Calculated properties

| crystal | space group | theory | net magnetization [Bohr magnetons per atom] |
|---|---|---|---|
| tetragonal CsCu₂ZnGe | P4/nmm | r2SCAN+rVV10 | 0.0 |